Relaxed structures from a DFT study of La on Hf's site next to Ta on Hf's site in HfZrO4 (Pc)

They can include metastable forms and reference structures, such as a clean host or a free molecule. Learned potentials proposed many of the starting structures, and made any amorphous part.

A periodic cell (Hf22LaO96TaZr24), relaxed in HSE06:
144
Lattice="-5.2703 -10.0914 5.0721 -5.2277 5.0457 -10.1443 5.2845 -5.0457 -10.1443" pbc="T T T"
Zr -0.133 -1.142 -17.801
O -1.491 -4.994 -16.538
O -1.366 0.334 -16.497
O -0.764 -1.964 -16.082
Hf -2.448 -6.268 -15.191
La 0.111 -3.782 -15.166
Hf -2.426 -1.112 -15.246
O -1.165 0.176 -13.953
O -3.836 -5.247 -13.948
O -3.792 -0.169 -13.935
O -1.291 -5.006 -13.833
O -1.814 -2.258 -13.511
O -4.537 -7.92 -13.422
O -1.883 -7.314 -13.419
O -4.498 -2.864 -13.412
O 0.808 -2.841 -13.097
Zr -2.775 -8.923 -12.679
Zr -5.378 -6.223 -12.669
Zr -2.757 -3.891 -12.677
Zr -2.756 1.193 -12.666
Zr -0.119 -6.263 -12.639
Zr 2.523 -3.869 -12.624
Zr -0.151 -1.173 -12.626
O -3.986 -10.281 -11.396
O -1.43 -9.952 -11.371
O -3.999 -5.225 -11.399
O 1.248 -5.24 -11.363
O -1.373 -4.856 -11.357
O 3.893 -4.879 -11.401
O -4.015 -0.178 -11.407
O -1.391 0.181 -11.395
O -3.328 -7.894 -10.872
O -0.707 -7.26 -10.857
O -3.318 -2.852 -10.872
O -5.941 -2.19 -10.871
O -3.316 2.185 -10.85
O -5.92 -7.19 -10.827
O -0.701 -2.168 -10.826
O 1.991 -2.906 -10.728
Hf -5.062 -8.908 -10.157
Ta -2.389 -11.24 -10.149
Hf 0.225 -8.912 -10.134
Hf -2.432 -6.215 -10.128
Hf 2.817 -6.219 -10.143
Hf -5.053 -3.868 -10.134
Hf 0.197 -3.869 -10.132
Hf -2.445 -1.181 -10.126
Hf -5.064 1.177 -10.134
O -3.745 -10.319 -8.929
O -1.179 -9.917 -8.896
O -3.808 -5.232 -8.868
O 1.43 -5.238 -8.856
O -6.427 -4.871 -8.872
O -1.185 -4.862 -8.854
O 4.048 -4.84 -8.903
O -3.818 -0.169 -8.903
O -6.428 0.175 -8.878
O -1.187 0.184 -8.874
O -1.924 -12.248 -8.444
O 3.342 -7.233 -8.381
O -7.151 -2.207 -8.365
O -4.538 -7.956 -8.323
O 0.706 -7.923 -8.339
O -7.164 -7.217 -8.328
O -1.912 -7.223 -8.326
O -4.531 -2.872 -8.33
O 0.69 -2.865 -8.306
O -1.925 -2.159 -8.309
O -4.53 2.175 -8.299
Zr -0.131 -11.272 -7.61
Zr -2.758 -8.908 -7.6
Zr 2.477 -8.91 -7.607
Zr -5.387 -6.238 -7.606
Zr -0.138 -6.218 -7.598
Zr -8.011 -3.877 -7.609
Zr -2.766 -3.858 -7.582
Zr 2.47 -3.834 -7.623
Zr -5.393 -1.19 -7.586
Zr -0.139 -1.171 -7.59
Zr -2.745 1.156 -7.641
O -3.901 -0.255 -6.39
O -4.018 -10.279 -6.339
O 1.181 -10.273 -6.328
O -1.406 -9.914 -6.344
O -9.27 -5.244 -6.342
O -4.018 -5.243 -6.328
O 1.236 -5.216 -6.324
O -6.641 -4.869 -6.326
O -1.384 -4.857 -6.323
O -1.355 0.251 -6.319
O -0.729 -12.303 -5.843
O -3.329 -7.911 -5.788
O 1.935 -7.901 -5.798
O -5.955 -7.245 -5.804
O -0.704 -7.233 -5.798
O -8.602 -2.878 -5.808
O -3.316 -2.888 -5.751
O 1.912 -2.837 -5.788
O -5.949 -2.202 -5.779
O -0.707 -2.164 -5.786
O -3.17 2.377 -5.844
Hf 0.183 -13.972 -5.094
Hf -2.439 -11.263 -5.055
Hf -5.066 -8.917 -5.069
Hf 0.186 -8.91 -5.07
Hf -7.682 -6.229 -5.066
Hf -2.434 -6.221 -5.068
Hf -5.064 -3.879 -5.056
Hf 0.183 -3.85 -5.062
Hf -2.443 -1.156 -5.064
O -3.83 -10.271 -3.808
O -1.2 -9.901 -3.81
O -9.079 -5.222 -3.826
O -3.815 -5.249 -3.798
O -6.436 -4.89 -3.784
O -1.187 -4.872 -3.805
O -1.179 0.183 -3.798
O -3.758 -0.24 -3.701
O -4.549 -7.923 -3.261
O -7.145 -7.239 -3.278
O -1.914 -7.227 -3.266
O 0.717 -2.865 -3.262
O -1.897 -2.201 -3.261
O -1.921 -12.23 -3.231
O -4.551 -2.898 -3.243
Zr -2.773 -8.912 -2.532
Zr -5.387 -6.241 -2.532
Zr -0.145 -6.228 -2.531
Zr -2.773 -3.867 -2.537
Zr -0.153 -1.188 -2.533
O -4.022 -10.269 -1.262
O -1.4 -9.89 -1.259
O -4.042 -5.218 -1.261
O -1.408 -4.863 -1.259
O -3.356 -7.89 -0.736
O -3.352 -2.856 -0.726
O -0.716 -2.185 -0.716
O -5.939 -7.146 -0.638
Hf -2.447 -11.262 0
Hf -5.074 -8.912 0.012
Hf -2.442 -6.226 0.005
O -3.829 -10.262 1.256
O -3.831 -5.234 1.269
O -4.565 -7.919 1.824

A periodic cell (Hf22LaO96TaZr24, charge -1, net moment 1 μB), relaxed in HSE06:
144
Lattice="-5.2703 -10.0914 5.0721 -5.2277 5.0457 -10.1443 5.2845 -5.0457 -10.1443" pbc="T T T"
Zr -0.117 -1.143 -17.799
O -1.486 -4.987 -16.537
O -1.375 0.331 -16.494
O -0.783 -1.974 -16.097
Hf -2.429 -1.113 -15.251
Hf -2.441 -6.266 -15.189
La 0.136 -3.764 -15.165
O -1.19 0.188 -13.956
O -3.829 -5.243 -13.947
O -3.803 -0.176 -13.938
O -1.284 -5.004 -13.834
O -1.809 -2.253 -13.515
O -4.531 -7.916 -13.423
O -1.885 -7.314 -13.412
O -4.496 -2.866 -13.407
O 0.802 -2.852 -13.071
Zr -2.76 -8.939 -12.659
Zr -5.371 -6.23 -12.663
Zr -2.749 -3.887 -12.678
Zr -2.758 1.192 -12.677
Zr -0.121 -6.262 -12.639
Zr 2.521 -3.874 -12.614
Zr -0.143 -1.154 -12.634
O -4.01 -10.261 -11.408
O -1.382 -9.941 -11.393
O -3.994 -5.222 -11.399
O 1.249 -5.243 -11.36
O -1.372 -4.854 -11.357
O 3.894 -4.88 -11.398
O -4.007 -0.181 -11.412
O -1.389 0.187 -11.399
O -3.323 -7.891 -10.865
O -3.312 -2.848 -10.87
O -5.937 -2.186 -10.869
O -3.321 2.192 -10.877
O -0.701 -7.252 -10.846
O -5.917 -7.193 -10.825
O -0.696 -2.163 -10.814
O 2 -2.912 -10.714
Hf -5.054 -8.923 -10.152
Ta -2.373 -11.26 -10.118
Hf 0.209 -8.93 -10.141
Hf -2.429 -6.217 -10.122
Hf 2.816 -6.228 -10.142
Hf -5.049 -3.864 -10.136
Hf 0.198 -3.863 -10.133
Hf -2.439 -1.171 -10.121
Hf -5.059 1.176 -10.142
O -3.823 -10.318 -8.864
O -1.193 -9.865 -8.853
O -3.807 -5.222 -8.872
O 1.432 -5.24 -8.857
O -6.428 -4.865 -8.878
O -1.182 -4.857 -8.855
O 4.056 -4.845 -8.901
O -3.824 -0.167 -8.9
O -6.436 0.179 -8.885
O -1.175 0.175 -8.877
O -1.919 -12.245 -8.406
O 3.335 -7.235 -8.384
O -7.155 -2.202 -8.362
O -4.541 2.191 -8.355
O -4.537 -7.932 -8.33
O 0.706 -7.921 -8.341
O -7.168 -7.211 -8.329
O -1.922 -7.208 -8.313
O -4.534 -2.871 -8.326
O 0.69 -2.872 -8.301
O -1.927 -2.163 -8.308
Zr -0.141 -11.263 -7.609
Zr -2.773 -8.924 -7.612
Zr 2.474 -8.908 -7.609
Zr -5.389 -6.232 -7.612
Zr -0.143 -6.227 -7.603
Zr -8.019 -3.871 -7.617
Zr -2.765 -3.857 -7.581
Zr 2.472 -3.839 -7.624
Zr -5.392 -1.181 -7.589
Zr -0.14 -1.171 -7.591
Zr -2.751 1.19 -7.612
O -3.909 -0.279 -6.386
O -4.018 -10.279 -6.31
O 1.183 -10.271 -6.328
O -1.408 -9.911 -6.326
O -9.275 -5.239 -6.345
O -4.021 -5.243 -6.331
O 1.233 -5.218 -6.328
O -6.645 -4.863 -6.335
O -1.388 -4.862 -6.324
O -1.351 0.212 -6.325
O -3.206 2.332 -5.946
O -0.72 -12.297 -5.828
O -3.328 -7.91 -5.785
O 1.927 -7.901 -5.799
O -5.951 -7.243 -5.817
O -0.699 -7.23 -5.79
O -8.599 -2.873 -5.814
O 1.912 -2.842 -5.785
O -5.949 -2.202 -5.776
O -0.709 -2.178 -5.787
O -3.313 -2.897 -5.747
Hf 0.189 -13.968 -5.087
Hf -5.065 -8.91 -5.058
Hf 0.185 -8.914 -5.068
Hf -7.682 -6.228 -5.079
Hf -2.437 -6.226 -5.071
Hf -5.067 -3.881 -5.058
Hf 0.18 -3.856 -5.067
Hf -2.446 -1.161 -5.068
Hf -2.436 -11.261 -5.047
O -3.821 -10.275 -3.795
O -1.193 -9.905 -3.8
O -9.066 -5.217 -3.829
O -3.812 -5.247 -3.802
O -6.437 -4.89 -3.799
O -1.189 -4.872 -3.806
O -1.18 0.183 -3.8
O -3.755 -0.245 -3.697
O -4.535 -7.926 -3.261
O -7.133 -7.247 -3.325
O -1.909 -7.228 -3.265
O 0.713 -2.868 -3.269
O -1.898 -2.203 -3.261
O -1.919 -12.233 -3.222
O -4.554 -2.9 -3.242
Zr -2.769 -8.914 -2.528
Zr -5.396 -6.241 -2.532
Zr -0.144 -6.227 -2.534
Zr -2.774 -3.87 -2.537
Zr -0.154 -1.189 -2.536
O -4.018 -10.275 -1.26
O -1.393 -9.891 -1.257
O -4.025 -5.233 -1.261
O -1.404 -4.866 -1.265
O -3.338 -7.904 -0.725
O -5.936 -7.203 -0.707
O -3.359 -2.862 -0.728
O -0.725 -2.191 -0.731
Hf -2.444 -11.265 -0.001
Hf -5.08 -8.916 0.001
Hf -2.444 -6.225 0.002
O -3.828 -10.268 1.259
O -3.842 -5.236 1.266
O -4.571 -7.914 1.815

A periodic cell (Hf22LaO96TaZr24, charge -2), relaxed in HSE06:
144
Lattice="-5.2703 -10.0914 5.0721 -5.2277 5.0457 -10.1443 5.2845 -5.0457 -10.1443" pbc="T T T"
Zr -0.11 -1.195 -17.752
O -1.378 -4.855 -16.47
O -1.36 0.187 -16.475
O -0.665 -2.196 -15.94
Hf -2.408 -6.222 -15.211
Hf 0.214 -3.892 -15.223
Hf -2.395 -1.188 -15.226
O -3.788 -5.206 -13.986
O -3.8 -0.181 -13.999
O -1.159 -4.872 -13.949
O -1.161 0.157 -13.949
O -4.52 -7.92 -13.392
O -1.903 -7.211 -13.391
O 0.74 -2.881 -13.402
O -4.512 -2.849 -13.422
O -1.86 -2.185 -13.436
Zr -2.754 -8.903 -12.663
Zr -0.125 -6.225 -12.661
Zr -2.739 -3.873 -12.694
Zr 2.505 -3.867 -12.666
Zr -0.107 -1.186 -12.673
Zr -2.769 1.142 -12.673
Zr -5.376 -6.224 -12.648
O -3.906 -5.312 -11.465
O -4.006 -10.291 -11.398
O -1.385 -9.907 -11.395
O 1.264 -5.228 -11.407
O 3.884 -4.866 -11.391
O -1.337 -4.83 -11.408
O -4.038 -0.232 -11.448
O -1.365 0.198 -11.4
O -3.192 -2.769 -10.965
O -0.691 -7.235 -10.869
O 1.962 -2.851 -10.861
O -3.332 2.157 -10.86
O -3.305 -7.936 -10.832
O -5.946 -7.257 -10.834
O -0.624 -2.145 -10.846
Hf 0.209 -8.939 -10.16
Hf -2.44 -6.198 -10.151
Hf -2.429 -11.269 -10.141
Hf -5.056 -8.925 -10.136
Hf 2.843 -6.234 -10.134
Hf 0.217 -3.857 -10.145
La -5.152 -3.689 -10.086
Hf -2.381 -1.153 -10.141
Hf -5.064 1.101 -10.141
O -3.803 -10.289 -8.864
O -1.173 -9.919 -8.877
O 1.454 -5.211 -8.9
O -1.167 -4.861 -8.896
O 4.088 -4.862 -8.877
O -3.783 -0.146 -8.892
O -1.147 0.208 -8.857
O -3.761 -5.284 -8.797
O -6.569 -4.984 -8.763
O -6.578 0.363 -8.829
O 0.723 -7.923 -8.371
O -7.185 -2.231 -8.384
O -1.909 -12.275 -8.342
O -4.549 -7.942 -8.332
O -7.17 -7.308 -8.319
O -1.895 -7.237 -8.35
O 3.309 -7.156 -8.284
O 0.734 -2.853 -8.332
O -1.879 -2.16 -8.342
O -4.544 2.169 -8.325
O -4.467 -2.844 -8.022
Zr -5.439 -1.127 -7.673
Zr -0.136 -11.283 -7.603
Zr -2.761 -8.906 -7.614
Zr 2.441 -8.896 -7.603
Zr -5.397 -6.261 -7.575
Zr -0.133 -6.228 -7.64
Zr -8.067 -3.941 -7.57
Zr 2.501 -3.876 -7.62
Zr -2.754 -3.846 -7.576
Zr -0.099 -1.146 -7.589
Zr -2.762 1.185 -7.587
O 1.219 -10.264 -6.352
O 1.242 -5.234 -6.364
O -1.359 -4.848 -6.355
O -4.009 -10.27 -6.313
O -1.403 -9.901 -6.324
O -9.286 -5.249 -6.308
O -4.045 -5.219 -6.321
O -6.668 -4.876 -6.282
O -4.014 -0.192 -6.342
O -1.407 0.189 -6.32
O -3.368 -7.87 -5.866
O -0.697 -7.23 -5.877
O -0.698 -12.268 -5.784
O 1.914 -7.898 -5.778
O -8.59 -2.862 -5.777
O 1.909 -2.864 -5.817
O -5.978 -2.179 -5.776
O -0.693 -2.171 -5.785
O -3.338 2.182 -5.781
O -5.96 -7.241 -5.746
O -3.264 -2.917 -5.655
Hf -2.464 -6.197 -5.155
Hf 0.182 -13.947 -5.058
Hf 0.162 -8.906 -5.066
Hf 0.193 -3.867 -5.103
Hf -5.082 -3.848 -5.077
Hf -2.449 -1.175 -5.059
Hf -2.436 -11.243 -5.027
Hf -5.02 -8.916 -5.032
Hf -7.706 -6.248 -5.044
O -3.78 -10.232 -3.765
O -1.147 -9.926 -3.79
O -9.075 -5.226 -3.794
O -3.827 -5.241 -3.819
O -6.454 -4.851 -3.787
O -1.225 -4.833 -3.832
O -3.833 -0.187 -3.805
O -1.226 0.174 -3.785
O -1.906 -7.275 -3.548
O -1.903 -12.302 -3.279
O 0.687 -2.894 -3.27
O -4.519 -7.89 -3.211
O -7.184 -7.215 -3.244
O -4.569 -2.878 -3.24
O -1.938 -2.159 -3.218
Zr -0.203 -6.201 -2.646
Zr -5.403 -6.2 -2.527
Zr -2.816 -3.869 -2.539
Zr -0.175 -1.212 -2.514
Zr -2.709 -8.736 -2.388
O -1.53 -10.063 -1.301
O -1.214 -7.372 -1.261
O -4.047 -5.189 -1.304
O -4.08 -10.217 -1.216
O -1.398 -4.864 -1.242
O -5.995 -7.229 -0.719
O -3.349 -2.851 -0.721
O -0.715 -2.208 -0.69
O -3.396 -7.854 -0.545
Hf -2.495 -11.301 0.033
Hf -5.119 -8.9 0.042
Ta -2.254 -6.233 0.099
O -3.826 -5.281 1.232
O -3.9 -10.323 1.297
O -4.607 -7.972 1.898

A periodic cell (Hf22LaO96TaZr24), relaxed in DD-r2SCAN (20.5% exact exchange):
144
Lattice="-5.2573 -10.0683 5.0593 -5.2122 5.0342 -10.1186 5.2723 -5.0342 -10.1186" pbc="T T T"
Zr -0.131 -1.137 -17.758
O -1.482 -4.984 -16.501
O -1.351 0.341 -16.461
O -0.749 -1.942 -16.025
Hf -2.441 -6.252 -15.155
Hf -2.419 -1.106 -15.21
La 0.111 -3.773 -15.133
O -3.832 -5.244 -13.916
O -3.789 -0.177 -13.904
O -1.17 0.185 -13.923
O -1.294 -4.99 -13.804
O -1.814 -2.242 -13.47
O -4.532 -7.915 -13.377
O -1.885 -7.287 -13.375
O -4.493 -2.869 -13.37
O 0.795 -2.853 -13.043
Zr -2.763 -8.906 -12.65
Zr -5.361 -6.209 -12.637
Zr -0.116 -6.247 -12.611
Zr -2.748 -3.883 -12.646
Zr 2.521 -3.864 -12.592
Zr -0.148 -1.168 -12.597
Zr -2.746 1.188 -12.636
O -3.961 -10.264 -11.366
O -3.979 -5.218 -11.371
O 3.893 -4.867 -11.374
O -3.994 -0.183 -11.38
O -1.377 0.184 -11.368
O -1.414 -9.926 -11.344
O 1.255 -5.234 -11.336
O -1.36 -4.843 -11.332
O -3.314 -7.883 -10.831
O -5.898 -7.169 -10.783
O -0.7 -7.24 -10.817
O -3.305 -2.851 -10.832
O -5.921 -2.182 -10.832
O -0.694 -2.158 -10.785
O -3.302 2.173 -10.809
O 1.993 -2.907 -10.685
Ta -2.384 -11.211 -10.126
Hf -5.048 -8.891 -10.132
Hf 0.223 -8.896 -10.112
Hf -2.425 -6.2 -10.105
Hf 2.81 -6.205 -10.119
Hf -5.04 -3.863 -10.11
Hf 0.197 -3.862 -10.111
Hf -2.438 -1.176 -10.102
Hf -5.05 1.171 -10.11
O -3.748 -10.308 -8.907
O -1.187 -9.887 -8.878
O -3.805 -5.229 -8.851
O -6.417 -4.853 -8.854
O 4.03 -4.822 -8.886
O -3.817 -0.178 -8.884
O -6.421 0.182 -8.862
O -1.191 0.189 -8.857
O 1.418 -5.235 -8.84
O -1.189 -4.844 -8.838
O -1.928 -12.211 -8.412
O -4.534 -7.951 -8.291
O 0.694 -7.918 -8.31
O -7.154 -7.189 -8.296
O -1.915 -7.196 -8.295
O 3.325 -7.204 -8.345
O -4.526 -2.879 -8.299
O 0.678 -2.871 -8.276
O -7.14 -2.193 -8.337
O -1.929 -2.144 -8.278
O -4.529 2.157 -8.264
Zr -0.131 -11.248 -7.594
Zr -2.75 -8.89 -7.582
Zr 2.47 -8.894 -7.592
Zr -5.372 -6.223 -7.589
Zr -0.137 -6.204 -7.583
Zr -7.988 -3.871 -7.592
Zr -2.756 -3.851 -7.565
Zr 2.464 -3.827 -7.61
Zr -5.379 -1.188 -7.571
Zr -0.137 -1.168 -7.573
Zr -2.738 1.152 -7.623
O -3.882 -0.264 -6.376
O -3.998 -10.262 -6.322
O 1.185 -10.255 -6.313
O -1.393 -9.889 -6.328
O -9.236 -5.239 -6.326
O -3.999 -5.236 -6.314
O 1.241 -5.208 -6.312
O -6.615 -4.855 -6.311
O -1.372 -4.844 -6.309
O -1.343 0.252 -6.305
O -0.723 -12.273 -5.816
O -3.316 -7.899 -5.761
O 1.937 -7.888 -5.772
O -5.935 -7.225 -5.777
O -0.697 -7.214 -5.772
O -8.575 -2.878 -5.782
O 1.911 -2.837 -5.761
O -5.93 -2.194 -5.752
O -0.7 -2.156 -5.76
O -3.153 2.364 -5.82
O -3.301 -2.889 -5.722
Hf 0.183 -13.944 -5.082
Hf -5.053 -8.9 -5.057
Hf 0.186 -8.894 -5.059
Hf -7.662 -6.214 -5.055
Hf -2.427 -6.206 -5.058
Hf 0.183 -3.845 -5.052
Hf -2.436 -1.155 -5.052
Hf -2.432 -11.236 -5.043
Hf -5.051 -3.874 -5.045
O -3.827 -10.256 -3.802
O -1.203 -9.873 -3.805
O -9.062 -5.218 -3.819
O -3.813 -5.246 -3.794
O -6.427 -4.872 -3.779
O -1.192 -4.855 -3.8
O -1.183 0.188 -3.793
O -3.753 -0.25 -3.695
O -7.135 -7.212 -3.261
O -1.925 -12.19 -3.211
O -4.547 -7.918 -3.243
O -1.917 -7.201 -3.249
O -4.547 -2.905 -3.225
O 0.707 -2.872 -3.244
O -1.898 -2.187 -3.241
Zr -2.765 -8.894 -2.527
Zr -5.373 -6.226 -2.527
Zr -0.144 -6.213 -2.527
Zr -2.764 -3.862 -2.533
Zr -0.15 -1.185 -2.528
O -4.004 -10.251 -1.259
O -1.388 -9.865 -1.257
O -4.023 -5.212 -1.259
O -1.396 -4.849 -1.258
O -3.345 -7.877 -0.723
O -3.34 -2.857 -0.711
O -0.711 -2.176 -0.699
O -5.921 -7.125 -0.622
Hf -2.443 -11.235 -0.001
Hf -5.062 -8.894 0.011
Hf -2.438 -6.21 0.001
O -3.828 -10.247 1.249
O -3.832 -5.233 1.26
O -4.563 -7.915 1.83

A periodic cell (Hf22LaO96TaZr24, charge -1, net moment 1 μB), relaxed in DD-r2SCAN (20.5% exact exchange):
144
Lattice="-5.2573 -10.0683 5.0593 -5.2122 5.0342 -10.1186 5.2723 -5.0342 -10.1186" pbc="T T T"
Zr -0.115 -1.138 -17.755
O -1.478 -4.977 -16.497
O -1.362 0.337 -16.455
O -0.773 -1.956 -16.043
Hf -2.435 -6.25 -15.151
Hf -2.423 -1.106 -15.214
La 0.136 -3.754 -15.13
O -3.825 -5.239 -13.914
O -3.8 -0.184 -13.906
O -1.195 0.196 -13.924
O -1.288 -4.988 -13.803
O -1.809 -2.239 -13.473
O -4.526 -7.91 -13.379
O -1.887 -7.286 -13.366
O -4.491 -2.87 -13.363
O 0.789 -2.861 -13.016
Zr -2.75 -8.921 -12.629
Zr -5.354 -6.215 -12.63
Zr -0.118 -6.246 -12.608
Zr -2.741 -3.879 -12.645
Zr 2.519 -3.868 -12.581
Zr -0.141 -1.15 -12.602
Zr -2.749 1.187 -12.645
O -3.99 -10.24 -11.379
O -1.369 -9.914 -11.365
O -3.975 -5.214 -11.37
O 3.893 -4.868 -11.369
O -3.987 -0.186 -11.383
O -1.376 0.19 -11.371
O 1.255 -5.236 -11.331
O -1.36 -4.84 -11.33
O -3.31 -7.877 -10.824
O -5.897 -7.172 -10.782
O -0.695 -7.23 -10.805
O -3.3 -2.847 -10.829
O -5.917 -2.177 -10.829
O -0.691 -2.153 -10.771
O -3.308 2.181 -10.836
O 2.002 -2.912 -10.669
Ta -2.368 -11.232 -10.092
Hf -5.04 -8.905 -10.126
Hf 0.207 -8.912 -10.117
Hf -2.423 -6.201 -10.098
Hf 2.808 -6.213 -10.117
Hf -5.036 -3.858 -10.11
Hf 0.197 -3.856 -10.11
Hf -2.434 -1.166 -10.095
Hf -5.046 1.171 -10.117
O -3.805 -5.218 -8.853
O -6.419 -4.847 -8.859
O 4.038 -4.827 -8.882
O -3.823 -0.176 -8.881
O -6.428 0.186 -8.866
O -1.18 0.181 -8.858
O -3.821 -10.3 -8.843
O -1.195 -9.839 -8.834
O 1.419 -5.237 -8.839
O -1.187 -4.839 -8.837
O -1.924 -12.208 -8.372
O -4.534 -7.926 -8.296
O 0.695 -7.915 -8.31
O -7.158 -7.183 -8.297
O -1.926 -7.182 -8.282
O 3.318 -7.206 -8.35
O -4.53 -2.877 -8.294
O 0.678 -2.877 -8.27
O -7.143 -2.187 -8.333
O -1.931 -2.147 -8.276
O -4.539 2.173 -8.321
Zr -0.139 -11.238 -7.589
Zr -2.765 -8.904 -7.591
Zr 2.468 -8.89 -7.592
Zr -5.374 -6.217 -7.594
Zr -0.142 -6.211 -7.586
Zr -7.997 -3.865 -7.599
Zr -2.756 -3.85 -7.563
Zr 2.465 -3.832 -7.609
Zr -5.378 -1.179 -7.572
Zr -0.139 -1.167 -7.573
Zr -2.744 1.184 -7.595
O -3.891 -0.286 -6.371
O -3.999 -10.261 -6.292
O 1.186 -10.252 -6.311
O -1.397 -9.886 -6.31
O -9.242 -5.232 -6.328
O -4.003 -5.236 -6.315
O 1.236 -5.21 -6.314
O -6.619 -4.848 -6.319
O -1.377 -4.848 -6.309
O -1.341 0.215 -6.31
O -3.194 2.321 -5.925
O -0.715 -12.266 -5.799
O -3.316 -7.897 -5.756
O 1.927 -7.887 -5.772
O -5.932 -7.223 -5.79
O -0.694 -7.211 -5.763
O -8.574 -2.871 -5.787
O 1.91 -2.84 -5.757
O -0.703 -2.169 -5.76
O -3.3 -2.897 -5.717
O -5.93 -2.194 -5.748
Hf 0.189 -13.939 -5.075
Hf 0.183 -8.896 -5.056
Hf -7.662 -6.212 -5.068
Hf -2.431 -6.209 -5.059
Hf 0.179 -3.85 -5.056
Hf -2.439 -1.159 -5.055
Hf -2.431 -11.234 -5.033
Hf -5.053 -8.893 -5.046
Hf -5.054 -3.874 -5.046
O -3.82 -10.26 -3.788
O -1.198 -9.876 -3.794
O -9.05 -5.213 -3.823
O -3.811 -5.244 -3.796
O -6.429 -4.871 -3.793
O -1.195 -4.855 -3.801
O -1.185 0.189 -3.793
O -3.751 -0.254 -3.69
O -7.123 -7.221 -3.308
O 0.702 -2.874 -3.25
O -1.923 -12.193 -3.201
O -4.533 -7.92 -3.242
O -1.913 -7.202 -3.247
O -4.55 -2.906 -3.222
O -1.9 -2.188 -3.242
Zr -2.762 -8.895 -2.522
Zr -5.383 -6.225 -2.526
Zr -0.144 -6.211 -2.529
Zr -2.767 -3.863 -2.532
Zr -0.152 -1.186 -2.53
O -4.001 -10.256 -1.257
O -1.383 -9.866 -1.254
O -4.007 -5.226 -1.257
O -1.393 -4.851 -1.262
O -3.326 -7.892 -0.71
O -5.916 -7.183 -0.692
O -3.347 -2.862 -0.712
O -0.72 -2.182 -0.714
Hf -2.44 -11.238 -0.002
Hf -5.068 -8.898 0
Hf -2.44 -6.209 0.001
O -3.828 -10.253 1.253
O -3.841 -5.233 1.26
O -4.569 -7.908 1.821
